single interstitial In atom in a-Ru37Ta37N26, starting positions at the largest voids, after relaxation, mean over sites
functional: PBEsol on r2SCAN geometries
remark: the same calculation in r2SCAN missed its lab check; a learned potential made the glass; single hops understate the barrier to diffusion
minimum migration energy for one hop: 1.82 eV
E_sol at the TS of the minimum-barrier hop (vs. bulk In): 3.32 eV